Within GGA-PBEsol, MnUBa$_2$S$_6$ (space group Fm-3m) (+1% uniaxial deformation along [110]) is found to have a theoretical density of 5.291 g cm⁻³, a mean nearest-neighbor separation of 2.625 Å, a shortest U–neighbor distance in the first coordination shell of 2.514 Å, a d$_{max}$ from U to its first coordination shell of 2.521 Å and a mean strain normal to the load axis of -0.314 %.

Within GGA-PBEsol, In$_2$Co$_3$B$_2$ (space group Cmmm) is found to have a theoretical density of 8.908 g cm⁻³, a mean nearest-neighbor separation of 2.198 Å, a length of lattice vector a of 2.978 Å, a b-axis lattice constant of 18.70 Å, a c-axis length of 2.865 Å and a mean bond length between the In site and its 14 nearest neighbours of 2.832 Å.

Within GGA-PBEsol, InZnTm (space group P6$_3$/mmc) is found to have a theoretical density of 8.838 g cm⁻³, a mean nearest-neighbor separation of 2.867 Å, a length of lattice vector a of 4.671 Å, a c-axis length of 6.944 Å and a mean bond length between the In site and its 3 nearest neighbours of 2.697 Å.

Within GGA-PBEsol, CdAu$_5$Pd$_6$ (space group P2/m) is found to have a theoretical density of 15.18 g cm⁻³, a mean nearest-neighbor separation of 2.792 Å, a length of lattice vector a of 4.804 Å, a b-axis lattice constant of 5.730 Å, a c-axis length of 6.904 Å and a lattice parameter β (conventional cell) of 92.47 degrees.

Within r²SCAN, Co2NiIr2Al5 (space group P-1) (P-1 order) is found to have a theoretical density of 9.365 g cm⁻³, a mean nearest-neighbor separation of 2.481 Å, a length of lattice vector a of 6.471 Å, a b-axis lattice constant of 6.523 Å and a c-axis length of 6.539 Å.

Within HSE06+D3, carbon diselenide (CSe$_2$) (space group P4$_2$/mnm) is found to have a theoretical density of 2.638 g cm⁻³, a mean nearest-neighbor separation of 1.686 Å, a length of lattice vector a of 5.795 Å, a c-axis length of 6.373 Å and a mean distance between the Se site and its first-shell neighbors of 1.686 Å.

NiCr$_5$ (space group Cmmm) was studied in GGA-PBEsol (remark: doubtful), where its theoretical density equals 7.877 g cm⁻³, its mean nearest-neighbor separation equals 2.422 Å, its length of lattice vector a equals 3.951 Å, its b-axis lattice constant equals 11.83 Å, its c-axis length equals 2.874 Å and its mean bond length between the Ni site and its 14 nearest neighbours equals 2.604 Å.

TlCdCrI6 (space group P312) was studied in GGA-PBEsol, where its theoretical density equals 5.486 g cm⁻³, its mean nearest-neighbor separation equals 2.815 Å, its length of lattice vector a equals 7.350 Å, its c-axis length equals 7.312 Å and its mean bond length between the I site and its 2 nearest neighbours equals 2.833 Å.

MnPbBaO$_4$ (space group I4mm) was studied in HSE, where its theoretical density equals 7.803 g cm⁻³, its mean nearest-neighbor separation equals 2.107 Å, its length of lattice vector a equals 3.841 Å, its c-axis length equals 13.37 Å and its mean bond length between the Pb site and its 9 nearest neighbours equals 2.689 Å.

Within r2SCAN+rVV10, Bi$_3$PS$_3$Te$_3$ (space group Pm) is found to have a theoretical density of 6.502 g cm⁻³, a mean nearest-neighbor separation of 2.749 Å, a length of lattice vector a of 7.167 Å, a b-axis lattice constant of 4.044 Å, a c-axis length of 10.37 Å and a lattice parameter β (conventional cell) of 104.9 degrees.

Within r2SCAN+D3(BJ), VSSe (space group Cm) is found to have a theoretical density of 4.763 g cm⁻³, a mean nearest-neighbor separation of 2.392 Å, a length of lattice vector a of 12.52 Å, a b-axis lattice constant of 3.248 Å, a c-axis length of 9.690 Å and a lattice parameter β (conventional cell) of 120.7 degrees.

CuAgCo$_5$ (space group I4mm) was studied in GGA-PBEsol, where its theoretical density equals 9.610 g cm⁻³, its mean nearest-neighbor separation equals 2.444 Å, its length of lattice vector a equals 2.544 Å, its c-axis length equals 24.90 Å and its mean bond length between the Ag site and its 12 nearest neighbours equals 2.671 Å.

VAgS$_2$ (space group R3m) was studied in GGA-PBEsol, where its theoretical density equals 5.949 g cm⁻³, its mean nearest-neighbor separation equals 2.454 Å, its length of lattice vector a equals 3.115 Å, its c-axis length equals 22.21 Å and its mean bond length between the Ag site and its 6 nearest neighbours equals 2.851 Å.

HgAg$_2$SiSe$_2$Te$_2$ (space group Pm) was studied in r²SCAN, where its theoretical density equals 6.240 g cm⁻³, its mean nearest-neighbor separation equals 2.499 Å, its length of lattice vector a equals 7.436 Å, its b-axis lattice constant equals 8.630 Å, its c-axis length equals 7.551 Å and its lattice parameter β (conventional cell) equals 109.6 degrees.

Within GGA-PBEsol, Y$_2$S$_2$Te (space group P-3m1) is found to have a theoretical density of 4.793 g cm⁻³, a mean nearest-neighbor separation of 2.781 Å, a length of lattice vector a of 4.431 Å, a c-axis length of 7.530 Å and a mean bond length between the Y site and its 4 nearest neighbours of 2.687 Å.

Within r²SCAN, PbCd$_5$S$_3$Se$_3$ (space group P3m1) is found to have a theoretical density of 5.314 g cm⁻³, a mean nearest-neighbor separation of 2.605 Å, a length of lattice vector a of 4.288 Å, a c-axis length of 21.64 Å and a mean bond length between the Pb site and its 4 nearest neighbours of 2.870 Å.

Within r2SCAN+rVV10, titanium diselenide (TiSe$_2$) (space group Pnma) is found to have a theoretical density of 5.099 g cm⁻³, a mean nearest-neighbor separation of 2.502 Å, a length of lattice vector a of 11.58 Å, a b-axis lattice constant of 3.562 Å, a c-axis length of 6.501 Å and a closest interatomic contact involving titanium of 2.499 Å. In experiments on TiSe2 (hexagonal, P-3m1), the density is 5.26 g/cm³.

CIAs (space group Pmmn) was studied in HSE06+D3, where its theoretical density equals 3.033 g cm⁻³, its mean nearest-neighbor separation equals 1.760 Å, its length of lattice vector a equals 4.623 Å, its b-axis lattice constant equals 6.776 Å, its c-axis length equals 7.474 Å and its mean distance between the As site and its first-shell neighbors equals 1.652 Å.

Within r²SCAN, strontium hexafluoroplumbate (SrPbF$_6$) (space group R-3) is found to have a theoretical density of 6.286 g cm⁻³, a mean nearest-neighbor separation of 2.160 Å, a length of lattice vector a of 7.157 Å, a c-axis length of 7.304 Å and a mean bond length between the Sr site and its 12 nearest neighbours of 2.725 Å.

Within r²SCAN, Pd$_3$MoTe$_2$Se$_6$ (space group P1) is found to have a theoretical density of 7.094 g cm⁻³, a mean nearest-neighbor separation of 2.521 Å, a length of lattice vector a of 6.617 Å, a b-axis lattice constant of 6.775 Å, a c-axis length of 7.399 Å and a mean bond length between the Mo site and its 6 nearest neighbours of 2.589 Å.

Bi$_8$PtZnRh$_2$ (space group I4/mmm) was studied in GGA-PBEsol, where its theoretical density equals 11.63 g cm⁻³, its mean nearest-neighbor separation equals 2.894 Å, its length of lattice vector a equals 6.734 Å, its c-axis length equals 13.47 Å and its mean bond length between the Pt site and its 8 nearest neighbours equals 2.924 Å.

Within r²SCAN, CrMo$_2$TiN$_4$ (space group P3m1) is found to have a theoretical density of 7.625 g cm⁻³, a mean nearest-neighbor separation of 2.111 Å, a length of lattice vector a of 2.833 Å, a c-axis length of 10.90 Å and a mean bond length between the Ti site and its 6 nearest neighbours of 2.108 Å.

Within r²SCAN, Ga$_2$In$_2$Te$_3$S (space group Cmcm) is found to have a theoretical density of 5.551 g cm⁻³, a mean nearest-neighbor separation of 2.643 Å, a length of lattice vector a of 6.617 Å, a b-axis lattice constant of 12.01 Å and a c-axis length of 11.80 Å.

Within r²SCAN, Mo$_5$Nb$_4$Ti (space group P4/mmm) is found to have a theoretical density of 9.047 g cm⁻³, a mean nearest-neighbor separation of 2.776 Å, a length of lattice vector a of 3.211 Å, a c-axis length of 16.01 Å and a mean bond length between the Ti site and its 8 nearest neighbours of 2.768 Å.